{"formula": "BN", "sg": "F-43m", "case": "Co on B's site, charge 0, spin 1, about Cs symmetry, nucleus: B with 4 N at 1.51 to 1.57 Å, 2.63 Å from the atom with the most spin", "xc": "DFT-HSE06", "remark": "in a test radical the isotropic part was over 25% off the all-electron value", "boron-11 hyperfine tensor eigenvalue closest to zero [MHz]": 0.01, "principal ¹¹B hyperfine coupling constant with the second-largest absolute value [MHz]": 0.39, "boron-11 HFC principal value (largest in magnitude) [MHz]": 3.53, "core-polarization correction to the ¹¹B Fermi-contact hyperfine coupling [MHz]": 0.01}